Computed values

Formula & Symmetry & Case & Method & Remark & Result \\
\hline
trirutile-type Ta$_2$MgO$_6$ & - & Mo$_{Mg}$, 1 in 4 & HISS & doubtful: differences from other cells or methods may come from unequal k-meshes, smearings or other settings & largest spin moment on one atom 1.435 μB \\
Pb$_8$SSe$_3$Te$_4$ & R-3m & Sb$_{Se}$, 1 in 6 & SevenNet-l3i5 (machine-learned potential) & - & substitution energy 1.30 eV \\
Au$_2$RhBa$_5$ (100) & Pbam & 9.0 Å film & hybrid DFT (HSE06) & - & density of states within about 0.2 eV of the Fermi level 0.684 states/eV per atom \\
LaCO (010) & C2/m & 4.0 Å film & HSE06+D3(BJ) & - & calculated band gap 4.71 eV \\
NbSc$_2$B$_6$ & P6/mmm & neutral V$_{B}$, 27-atom cell & DFT (PBEsol) & - & density of states within about 0.4 eV of the Fermi level 0.275 states/eV per atom \\
NiRbBr$_3$ & P6$_3$/mmc & - & WC & not the ground state & largest spin moment on one atom 1.371 μB \\
Ga$_2$TiMg & P4/mmm & - & LDA (VWN) & - & density of states within about 0.4 eV of the Fermi level 0.440 states/eV per atom \\
ZnCuTi$_6$ & P4/mmm & neutral V$_{Ti}$ (next to 8 Ti and 4 Zn), 32-atom cell, from the pure elements & hybrid DFT (HSE06) & doubtful: it includes the strain energy of another functional's geometry & formation energy 2.23 eV \\